Simulation summary

PBEsol run on Al2MnTi (space group P4/mmm, no. 123), (110)-oriented surface, 3.9 Å film finished: surface energy γ = 1.97 J/m2
MS0 run on Zn3Hg2S2Te3 (space group Imm2, no. 44), (010)-oriented surface, 8.5 Å film (remark: doubtful: it includes the strain energy of another functional's geometry) finished: surface energy γ = 0.21 J/m2
EAM (force field) run on AgCo (space group P3m1, no. 156), (11-20)-oriented surface, 6.7 Å film finished: surface energy γ = 1.30 J/m2
MACE-MPA-0 (machine-learned potential) run on SnScBa (space group P4/nmm, no. 129), (100)-oriented surface, 7.4 Å film finished: surface energy γ = 0.63 J/m2
SG4 run on ZnLaCa (space group I4mm, no. 107), (110)-oriented surface, 7.6 Å film (remark: doubtful: it includes the strain energy of another functional's geometry) finished: surface energy γ = 0.78 J/m2
PBEsol run on Al2Co3B2 (space group Cmmm, no. 65), (100)-oriented surface, 4.4 Å film (remark: doubtful: the cell's symmetry or starting geometry may have kept it from a lower structure) finished: surface energy γ = 3.04 J/m2
PET-OMAD-S (machine-learned potential) run on Au4Y2Mg3 (space group P-3m1, no. 164), (10-10)-oriented surface, 4.1 Å film finished: surface energy γ = 1.09 J/m2
PET-OMat-S (machine-learned potential) run on VTi3O8 (space group Immm, no. 71), (001)-oriented surface, 9.7 Å film finished: surface energy γ = 0.55 J/m2
r2SCAN run on CuTa (space group P4/nmm, no. 129), (101)-oriented surface, 10.4 Å film finished: surface energy γ = 2.49 J/m2
HSE06 run on Ga2In2N3As (space group P3m1, no. 156), (11-20)-oriented surface, 8.9 Å film (remark: doubtful: it includes the strain energy of another functional's geometry) finished: surface energy γ = 0.65 J/m2
r2SCAN+D3(BJ) run on Ag3Au (space group C2/m, no. 12), (010)-oriented surface, 7.2 Å film finished: surface energy γ = 1.46 J/m2
HSE06 run on Al3Ag2 (space group R-3m, no. 166), (0001)-oriented surface, 10.8 Å film (remark: doubtful: it includes the strain energy of another functional's geometry) finished: surface energy γ = 1.10 J/m2
PBEsol run on inverse Heusler Mn2CoGe (space group F-43m), (110) surface, 8.0 Å film (remark: doubtful: the run may have ended in a false, metastable or unconverged electronic or spin state) finished: surface energy γ = 2.36 J/m2
HSE06 run on ordered Mg0.5Cd0.5S (space group R3m, no. 160), (11-20)-oriented surface, 4.1 Å film finished: surface energy γ = 0.42 J/m2
r2SCAN run on Hf6C3N2O (space group C2/m), (100) surface, 20.5 Å film finished: surface energy γ = 2.07 J/m2
HSE06 run on CaBaSb (space group P4/nmm, no. 129), (001)-oriented surface, 17.6 Å film (remark: doubtful: it includes the strain energy of another functional's geometry) finished: surface energy γ = 0.25 J/m2
PBEsol run on Ge2Si5C (space group Cm, no. 8), (010)-oriented surface, 3.7 Å film finished: surface energy γ = 0.97 J/m2
LDA run on Pt4Mo5 (space group I4/mmm, no. 139), (110)-oriented surface, 11.8 Å film (remark: doubtful: it includes the strain energy of another functional's geometry) finished: surface energy γ = 2.83 J/m2
HSEsol run on KClF2 (space group R-3m), (11-20) surface, 6.5 Å film (remark: doubtful: it includes the strain energy of another functional's geometry) finished: surface energy γ = 0.16 J/m2
r2SCAN run on AgPt2B (space group R3m, no. 160), (11-20)-oriented surface, 4.5 Å film finished: surface energy γ = 1.38 J/m2
HSE06 run on Nb2TaGe2 (space group P4/mbm, no. 127), (100)-oriented surface, 10.2 Å film (remark: doubtful: it includes the strain energy of another functional's geometry) finished: surface energy γ = 2.28 J/m2
vdW-DF-cx run on Ir2Fe (space group P-3m1, no. 164), (11-20)-oriented surface, 6.7 Å film (remark: doubtful: it includes the strain energy of another functional's geometry) finished: surface energy γ = 3.55 J/m2
r2SCAN run on AgPt2Mg6 (space group P-3m1, no. 164), (10-11)-oriented surface, 7.2 Å film finished: surface energy γ = 0.90 J/m2
r2SCAN run on CoAg2Cu (space group R3m), (11-20) surface, 8.1 Å film finished: surface energy γ = 1.09 J/m2
PET-OMat-S (machine-learned potential) run on CuCo4Sc5 (space group P4/mmm, no. 123), (110)-oriented surface, 6.5 Å film finished: surface energy γ = 1.48 J/m2
LDA (VWN) run on L12 Cu3Ag (space group Pm-3m, no. 221), (111)-oriented surface, 6.4 Å film (remark: doubtful: it includes the strain energy of another functional's geometry) finished: surface energy γ = 1.59 J/m2
MACE-MPA-0 (machine-learned potential) run on BiCuCa (space group P6_3mc, no. 186), (10-10)-oriented surface, 15.9 Å film finished: surface energy γ = 0.73 J/m2
r2SCAN run on ScNb2O6 (space group P21/c), (001) surface, 5.7 Å film finished: surface energy γ = 1.14 J/m2
PBEsol run on Hf3In4 (space group P4/mbm), (100) surface, 15.2 Å film finished: surface energy γ = 1.47 J/m2
HSE06 run on Zr4Mg5 (space group I4/mmm, no. 139), (100)-oriented surface, 9.8 Å film (remark: doubtful: it includes the strain energy of another functional's geometry) finished: surface energy γ = 1.11 J/m2
vdW-DF3-opt1 run on Zn3Au2PdZr3 (space group P-62m, no. 189), (10-10)-oriented surface, 19.3 Å film (remark: doubtful: it includes the strain energy of another functional's geometry) finished: surface energy γ = 2.00 J/m2
r2SCAN run on LaCa4Sr2 (space group P3m1, no. 156), (11-20)-oriented surface, 3.9 Å film finished: surface energy γ = 0.54 J/m2